Calculated properties

According to r2SCAN-D4/SMD//B3LYP-D4, Ge–Cl bond cleavage in Ge(OH)3-Cl by OH⁻ in aqueous solution (3 further explicit waters, etchant at 1 mol/L, an alternative to the lowest path found, associative path) (remark: this method missed its lab check) has a ΔG‡ at 25 °C (maximum rise in G from the reactants or any prior minimum) of 31.4 kJ/mol.
According to r2SCAN-D4/SMD//B3LYP-D4, Al–N bond scission in Al(OH)2(H2O)-NHAl(OH)2(H2O), a molecular model of AlN, via acidic hydrolysis with H3O⁺ in water (3 further explicit waters, etchant at 1 mol/L, hydrolysis) (remark: this method missed its lab check; the metal has fewer neighbors than in many solids, so may react far more easily than its film; the metal may hold too few waters; ωB97M-V's barriers on metals are below measured ones; forms with a further bridge, which can be much lower, were left out) has a ΔG‡ at 25 °C (maximum rise in G from the reactants or any prior minimum) of 58.7 kJ/mol and a log10(k_Eyring/s⁻¹) per bond at 25 °C with 1 mol/L etchant of 2.5.
At the ωB97M-V/SMD//B3LYP-D4 level, the aqueous oxidation of the Si-H bond of Si(SiH3)(CH3)(OH)-H (a cluster model of silicon with carbon) by HO2⁻ (3 further explicit waters, etchant at 1 mol/L, multistep oxidation) (remark: this method missed its lab check) shows a ΔG‡ at 25 °C (maximum rise in G from the reactants or any prior minimum) of 65.7 kJ/mol, a log10(k_Eyring/s⁻¹) per bond at 25 °C with 1 mol/L etchant of 1.3 and a log10 of the dilute-limit bimolecular TST rate constant per bond in M⁻¹ s⁻¹ at 25 °C of 2.1.
At the PBE0-D3(BJ)/SMD//B3LYP-D4 level, the aqueous cleavage of the Y-O bond of YF2(H2O)-OY(OH)2(H2O) (a cluster model of Y2O3) by HCl (3 further explicit waters, etchant at 1 mol/L, its parts already together, a path on which the metal first binds the new group) (remark: this method missed its lab check; rough, as its top isn't a saddle; the metal has fewer neighbors than in many solids, so may react far more easily than its film; the metal may hold too few waters; ωB97M-V's barriers on metals are below measured ones; forms with a further bridge, which can be much lower, were left out) shows a ΔG‡ at 25 °C (maximum rise in G from the reactants or any prior minimum) of 34.3 kJ/mol and a log10(k_Eyring/s⁻¹) per bond at 25 °C with 1 mol/L pre-associated etchant of 6.8.
According to LC-ωPBE-D3(BJ)/SMD//B3LYP-D4, the aqueous cleavage of the Si-O bond of Si(OH)2-O in the ring Si(OH)2O(Si(OH)2O)3 (a cluster model of SiO2) by water (3 further explicit waters, in pure water, associative path) (remark: this method missed its lab check) has a ΔG‡ at 25 °C (maximum rise in G from the reactants or any prior minimum) of 80.8 kJ/mol and a log10(k_Eyring/s⁻¹) per bond at 25 °C in pure water of -1.4.
According to ωB97M-V/C-PCM//B3LYP-D4, the oxidation of the Si–H bond in the SiGe cluster model Si(GeH3)3–H by HO2⁻ in water (3 further explicit waters, etchant at 1 mol/L, multistep oxidation) (remark: this method missed its lab check; probably too high, as this functional overestimates saddles with a long O-O bond) has a ΔG‡ at 25 °C (maximum rise in G from the reactants or any prior minimum) of 86.4 kJ/mol and a log10(k_Eyring/s⁻¹) per bond at 25 °C with 1 mol/L etchant of -2.3.
According to ωB97M-V/C-PCM//B3LYP-D4, the aqueous-phase germanium–silicon bond oxidation of Ge(OSiH3)2(SiH3)-SiH3 (a model cluster for SiGe covered by its native oxide) with peracetic acid as the oxidizer (3 further explicit waters, etchant at 1 mol/L, multistep oxidation) (remark: this method missed its lab check; ωB97M-V's barriers for Ge and SiGe are far above those from measured etch rates) has a ΔG‡ at 25 °C (maximum rise in G from the reactants or any prior minimum) of 89.4 kJ/mol and a log10(k_Eyring/s⁻¹) per bond at 25 °C with 1 mol/L etchant of -2.9.
According to r2SCAN-D4/SMD//B3LYP-D4, the oxidation of the Si–H bond in the silicon cluster model Si(SiH3)2F–H by HO2⁻ in aqueous solution (3 further explicit waters, etchant at 1 mol/L, multistep oxidation) (remark: this method missed its lab check) has a ΔG‡ at 25 °C (maximum rise in G from the reactants or any prior minimum) of 17.1 kJ/mol and a log10(k_Eyring/s⁻¹) per bond at 25 °C with 1 mol/L etchant of 9.8.
At the PBE0-D3(BJ)/SMD//B3LYP-D4 level, the aqueous oxidation of the Si-Ge bond of SiH2(GeH3)-GeH3 (a cluster model of SiGe) by peracetic acid with HF (3 further explicit waters, etchant at 1 mol/L, its parts already together, one-step oxidation) (remark: this method missed its lab check; ωB97M-V's barriers for Ge and SiGe are far above those from measured etch rates) shows a ΔG‡ at 25 °C (maximum rise in G from the reactants or any prior minimum) of 106.4 kJ/mol and a log10(k_Eyring/s⁻¹) per bond at 25 °C with 1 mol/L pre-associated etchant of -5.8.
According to PBE0-D3(BJ)/SMD//B3LYP-D4, the aqueous cleavage of the Si-O bond of SiF2-O in the ring SiF2O(SiH2O)4 (a cluster model of SiO2) by HF with H3O⁺ (3 further explicit waters, etchant at 1 mol/L, its parts already together, associative path) (remark: this method missed its lab check) has a ΔG‡ at 25 °C (maximum rise in G from the reactants or any prior minimum) of 55.4 kJ/mol and a log10(k_Eyring/s⁻¹) per bond at 25 °C with 1 mol/L pre-associated etchant of 3.1.
At the DLPNO-CCSD(T)/CBS//B3LYP-D4 plus ωB97M-V/SMD solvation level, Si–O bond cleavage in Si(OH)F2-OSiH3 (a cluster model of SiO2) by HF in aqueous solution (3 further explicit waters, etchant at 1 mol/L, associative path) (remark: this method missed its lab check) shows a ΔG‡ at 25 °C (maximum rise in G from the reactants or any prior minimum) of 46.0 kJ/mol and a log10(k_Eyring/s⁻¹) per bond at 25 °C with 1 mol/L etchant of 4.7.
According to ωB97M-V/SMD//B3LYP-D4, the aqueous cleavage of the Si-Sn bond of SiH2(OH)-SnH3 (a cluster model of SiGeSn) by HF2⁻ (3 further explicit waters, etchant at 1 mol/L, direct path with no adduct) (remark: this method missed its lab check) has a ΔG‡ at 25 °C (maximum rise in G from the reactants or any prior minimum) of 57.5 kJ/mol, a log10(k_Eyring/s⁻¹) per bond at 25 °C with 1 mol/L etchant of 2.7 and a log10 of the dilute-limit bimolecular TST rate constant per bond in M⁻¹ s⁻¹ at 25 °C of 2.7.
At the ωB97M-V/C-PCM//B3LYP-D4 level, the aqueous cleavage of the Si-O bond of Si(OSiH3)2(CH3)-OSiH3 (a cluster model of a low-k organosilicate) by water (helped by H3PO4) (3 further explicit waters, etchant at 1 mol/L, associative path) (remark: this method missed its lab check) shows a ΔG‡ at 25 °C (maximum rise in G from the reactants or any prior minimum) of 117.5 kJ/mol and a log10(k_Eyring/s⁻¹) per bond at 25 °C with 1 mol/L etchant of -7.8.
At the DLPNO-CCSD(T)/CBS//B3LYP-D4 plus ωB97M-V/SMD solvation level, the aqueous cleavage of the B-O bond of B(OH)F-OSi(OH)3 (a cluster model of borosilicate glass) by HF (3 further explicit waters, etchant at 1 mol/L, an alternative to the lowest path found, associative path) (remark: this method missed its lab check) shows a ΔG‡ at 25 °C (maximum rise in G from the reactants or any prior minimum) of 53.3 kJ/mol.
According to DLPNO-CCSD(T)/CBS//B3LYP-D4 plus ωB97M-V/SMD solvation, the Si-O bond-breaking reaction between the SiON model cluster Si(NH2)2(OH)-OSiH3 and water in aqueous solution (3 further explicit waters, in pure water, associative path) (remark: this method missed its lab check; probably overstates the barrier, as another protonated group would leave first) has an activation free energy at 25 °C (largest rise from the reactants or any earlier minimum, on or off the pathway) of 75.9 kJ/mol and a log10(k_Eyring/s⁻¹) per bond at 25 °C in pure water of -0.5.
According to PBE0-D3(BJ)/SMD//B3LYP-D4, the aqueous cleavage of the Si-N bond of Si(NH2)2F-NHSiH3 (a cluster model of silicon nitride) by water (1 further explicit water, in pure water, an alternative to the lowest path found, associative path) (remark: this method missed its lab check; ωB97M-V's Si-N barriers are far below those from measured etch rates) has a ΔG‡ at 25 °C (maximum rise in G from the reactants or any prior minimum) of 67.0 kJ/mol.
According to PBE0-D3(BJ)/SMD//B3LYP-D4, the aqueous cleavage of the Si-C bond of Si(OH)3-CH2NH2 (a cluster model of a low-k film, as made or after a plasma) by F⁻ (3 further explicit waters, etchant at 1 mol/L, associative path) (remark: this method missed its lab check) has a ΔG‡ at 25 °C (maximum rise in G from the reactants or any prior minimum) of 112.1 kJ/mol and a log10(k_Eyring/s⁻¹) per bond at 25 °C with 1 mol/L etchant of -6.8.
According to LC-ωPBE-D3(BJ)/SMD//B3LYP-D4, Si-N bond breaking in silicon nitride (modeled by the cluster SiF3-N(SiH3)2) by an aqueous F⁻/NH4⁺ etchant (3 further explicit waters, etchant at 1 mol/L, its parts already together, associative path) (remark: this method missed its lab check; ωB97M-V's Si-N barriers are far below those from measured etch rates) has a ΔG‡ at 25 °C (maximum rise in G from the reactants or any prior minimum) of 37.0 kJ/mol and a log10(k_Eyring/s⁻¹) per bond at 25 °C with 1 mol/L pre-associated etchant of 6.3.
At the ωB97M-V/C-PCM//B3LYP-D4 level, the aqueous cleavage of the Si-H bond of Si(OSiH3)3-H (a cluster model of silicon's native oxide) by OH⁻ (3 further explicit waters, etchant at 1 mol/L, associative path) (remark: this method missed its lab check) shows a ΔG‡ at 25 °C (maximum rise in G from the reactants or any prior minimum) of 55.2 kJ/mol and a log10(k_Eyring/s⁻¹) per bond at 25 °C with 1 mol/L etchant of 3.1.
At the ωB97M-V/SMD//B3LYP-D4 level, the aqueous cleavage of the B-O bond of B(OH)F-OSi(OH)3 (a cluster model of borosilicate glass) by OH⁻ (3 further explicit waters, etchant at 1 mol/L, an alternative to the lowest path found, associative path) (remark: this method missed its lab check) shows a ΔG‡ at 25 °C (maximum rise in G from the reactants or any prior minimum) of 73.5 kJ/mol.
According to ωB97M-V/SMD//B3LYP-D4, the aqueous cleavage of the Si-N bond of Si(SiH3)2(NH2)-NHSiH3 (a cluster model of silicon-rich nitride) by acid hydrolysis with H3O⁺ (3 further explicit waters, etchant at 1 mol/L, associative path) (remark: this method missed its lab check; ωB97M-V's Si-N barriers are far below those from measured etch rates) has a ΔG‡ at 25 °C (maximum rise in G from the reactants or any prior minimum) of 31.3 kJ/mol, a log10(k_Eyring/s⁻¹) per bond at 25 °C with 1 mol/L etchant of 7.3 and a log10 of the dilute-limit bimolecular TST rate constant per bond in M⁻¹ s⁻¹ at 25 °C of 8.7.
At the ωB97M-V/C-PCM//B3LYP-D4 level, the combined attack of HF and H3O⁺ on a GeCl3-OGeH3 cluster representing GeO2 with Ge–O bond rupture in aqueous medium (3 further explicit waters, etchant at 1 mol/L, its parts already together, associative path) (remark: this method missed its lab check) shows a ΔG‡ at 25 °C (maximum rise in G from the reactants or any prior minimum) of 59.7 kJ/mol and a log10(k_Eyring/s⁻¹) per bond at 25 °C with 1 mol/L pre-associated etchant of 2.3.
According to ωB97M-V/SMD//B3LYP-D4, Si–O bond cleavage in Si(OH)2F-OSiH3 (a cluster model of SiO2) by NH2O⁻ in aqueous solution (3 further explicit waters, etchant at 1 mol/L, associative path) (remark: this method missed its lab check) has a ΔG‡ at 25 °C (maximum rise in G from the reactants or any prior minimum) of 62.8 kJ/mol, a log10(k_Eyring/s⁻¹) per bond at 25 °C with 1 mol/L etchant of 1.8 and a log10 of the dilute-limit bimolecular TST rate constant per bond in M⁻¹ s⁻¹ at 25 °C of 9.1.
According to ωB97M-V/SMD//B3LYP-D4, F⁻-induced Ge–Sn bond scission in the GeSn model cluster GeF3-SnH3 in water (3 further explicit waters, etchant at 1 mol/L, associative path) (remark: this method missed its lab check) has a ΔG‡ at 25 °C (maximum rise in G from the reactants or any prior minimum) of 117.3 kJ/mol, a log10(k_Eyring/s⁻¹) per bond at 25 °C with 1 mol/L etchant of -7.7 and a log10 of the dilute-limit bimolecular TST rate constant per bond in M⁻¹ s⁻¹ at 25 °C of -7.6.
According to ωB97M-V/C-PCM//B3LYP-D4, the aqueous cleavage of the Si-O bond of Si(OH)3-OCH3 (a cluster model of deposited SiO2) by HF (3 further explicit waters, etchant at 1 mol/L, associative path) (remark: this method missed its lab check) has a ΔG‡ at 25 °C (maximum rise in G from the reactants or any prior minimum) of 70.1 kJ/mol and a log10(k_Eyring/s⁻¹) per bond at 25 °C with 1 mol/L etchant of 0.5.
According to ωB97M-V/SMD//B3LYP-D4, the aqueous cleavage of the Ge-Ge bond of GeH2(GeH3)-GeH3 (a cluster model of germanium) by H2F3⁻ (3 further explicit waters, etchant at 1 mol/L, an alternative to the lowest path found, direct path with no adduct) (remark: this method missed its lab check; ωB97M-V's barriers for Ge and SiGe are far above those from measured etch rates) has a ΔG‡ at 25 °C (maximum rise in G from the reactants or any prior minimum) of 149.4 kJ/mol.
According to ωB97M-V/SMD//B3LYP-D4, the aqueous cleavage of the Si-O bond of Si(CH3)3-OSi(OH)3 (a cluster model of a silylated oxide or low-k film) by OH⁻ (3 further explicit waters, etchant at 1 mol/L, associative path) (remark: this method missed its lab check) has a ΔG‡ at 25 °C (maximum rise in G from the reactants or any prior minimum) of 79.5 kJ/mol, a log10(k_Eyring/s⁻¹) per bond at 25 °C with 1 mol/L etchant of -1.1 and a log10 of the dilute-limit bimolecular TST rate constant per bond in M⁻¹ s⁻¹ at 25 °C of 0.7.
According to PBE0-D3(BJ)/SMD//B3LYP-D4, the aqueous cleavage of the Ga-O bond of GaF2(H2O)-OGa(OH)2(H2O) (a cluster model of Ga2O3) by water (3 further explicit waters, in pure water, hydrolysis) (remark: this method missed its lab check; the metal has fewer neighbors than in many solids, so may react far more easily than its film; the metal may hold too few waters; ωB97M-V's barriers on metals are below measured ones; forms with a further bridge, which can be much lower, were left out) has a ΔG‡ at 25 °C (maximum rise in G from the reactants or any prior minimum) of 32.2 kJ/mol and a log10(k_Eyring/s⁻¹) per bond at 25 °C in pure water of 7.2.
According to PBE0-D3(BJ)/SMD//B3LYP-D4, the reaction in which water breaks the Si-H bond of aqueous Si(OH)3-H (3 further explicit waters, in pure water, an alternative to the lowest path found, associative path) (remark: this method missed its lab check) has a ΔG‡ at 25 °C (maximum rise in G from the reactants or any prior minimum) of 99.4 kJ/mol.
At the DLPNO-CCSD(T)/CBS//B3LYP-D4 plus ωB97M-V/SMD solvation level, the aqueous cleavage of the Si-N bond of Si(SiH3)(NH2)2-NHSiH3 (a cluster model of silicon-rich nitride) by F⁻ (3 further explicit waters, etchant at 1 mol/L, associative path) (remark: this method missed its lab check; the vibrations don't confirm a saddle; ωB97M-V's Si-N barriers are far below those from measured etch rates) shows a ΔG‡ at 25 °C (maximum rise in G from the reactants or any prior minimum) of 84.4 kJ/mol and a log10(k_Eyring/s⁻¹) per bond at 25 °C with 1 mol/L etchant of -2.0.
At the LC-ωPBE-D3(BJ)/SMD//B3LYP-D4 level, bond-breaking attack by aqueous F⁻, with NH4⁺ present, on the Si–C bond of the low-k SiOCH model cluster SiF3–CH3 (3 further explicit waters, etchant at 1 mol/L, its parts already together, an alternative to the lowest path found, associative path) (remark: this method missed its lab check) shows a ΔG‡ at 25 °C (maximum rise in G from the reactants or any prior minimum) of 129.7 kJ/mol.
At the LC-ωPBE-D3(BJ)/SMD//B3LYP-D4 level, the aqueous cleavage of the Si-O bond of Si(CH2SiH3)(OH)2-OSiH3 (a cluster model of a low-k film or a silane's monolayer) by HF2⁻ (3 further explicit waters, etchant at 1 mol/L, associative path) (remark: this method missed its lab check; a lower path may exist) shows a ΔG‡ at 25 °C (maximum rise in G from the reactants or any prior minimum) of 80.2 kJ/mol and a log10(k_Eyring/s⁻¹) per bond at 25 °C with 1 mol/L etchant of -1.3.